Calculated properties

According to r2SCAN with HSE06 band edges, Mg vacancy in Mg4P6N12S (space group I-43m) has a PL FWHM (300 K, electron capture, initial charge -1) of 0.54 eV.

At the r2SCAN level, the (11-1) surface of PdSO4 (space group C2/c) (ending in O over SO) shows an outward relaxation of surface O atoms relative to the slab center of -0.64 Å.

At the r2SCAN level, a neutral Se vacancy in Sn(SeO3)2 (space group P21/c) (Se-rich) shows a ΔM<sub>tot</sub> of 0.0 μ_B.

According to r2SCAN, a neutral missing B atom in Ni<sub>4</sub>PrB (space group No. 191) (B-rich growth conditions) has a formation energy of the unrelaxed defect of 1.57 eV and a net magnetic moment change without the 4f contribution of 0.0 μ_B.

At the r2SCAN level, the (10-11) face of VAg<sub>6</sub>F<sub>12</sub> (space group No. 148) (top layer AgF<sub>2</sub>, then Ag) shows a specific surface energy of 0.32 J/m^2.

According to HSE06, a missing Li atom in wurtz-stannite SnCdLi<sub>2</sub>S<sub>4</sub> (remark: further charges may be stable) has a trap level E<sub>t</sub> − E<sub>v</sub> (+3/+1) of 0.41 eV, a trap depth E<sub>c</sub> − E<sub>t</sub> (+3/+1) of 2.66 eV, a trap level E<sub>t</sub> − E<sub>v</sub> (+1/-1) of 0.65 eV and a trap depth E<sub>c</sub> − E<sub>t</sub> (+1/-1) of 2.42 eV.

According to HSE06, N on O's site in K2Pb(SO4)2 (space group R-3m) (site 6c at 0 0 0.33) has a trap level E<sub>t</sub> − E<sub>v</sub> (+2/+1) of 1.53 eV, a trap depth E<sub>c</sub> − E<sub>t</sub> (+2/+1) of 4.54 eV, a trap level E<sub>t</sub> − E<sub>v</sub> (+1/0) of 1.84 eV, a trap depth E<sub>c</sub> − E<sub>t</sub> (+1/0) of 4.22 eV, a trap level E<sub>t</sub> − E<sub>v</sub> (0/-1) of 2.04 eV and a trap depth E<sub>c</sub> − E<sub>t</sub> (0/-1) of 4.02 eV.

According to RPA+ on HSE06's orbitals, F interstitial migration in rutile titanium dioxide (+1 charge state) (remark: At the highest saddle the closed shell isn't the lowest electronic state; this method missed its lab check) has a migration barrier along [1 -1 0] of 2.47 eV.

According to r2SCAN+rVV10 with HSE06 band edges, Sr at the K position in AuK<sub>2</sub>P (space group No. 63) (growth conditions giving the lowest defect formation energy) has a formation energy ΔE<sub>f</sub> with the Fermi level at the center of the bandgap of 0.23 eV.

At the r2SCAN+U level, a random alloy of GdV0.375Ga0.625O3 (space group Pnma) shows an average nearest-neighbor distance d(V–O) of 2.01 Å and an average nearest-neighbor distance d(Ga–O) of 1.99 Å.

According to r2SCAN+rVV10 with HSE06 band edges, Cu vacancy in CuC2N3 (space group Cmcm) has a number of unpaired electrons in the +1 charge state of 2, a number of unpaired electrons in the 0 charge state of 1 and a number of unpaired electrons in the -1 charge state of 0.00.

At the r2SCAN+rVV10 level, PtNiTe<sub>4</sub> (space group No. 10) shows a shortest distance between atoms in adjacent layers of 3.42 Å.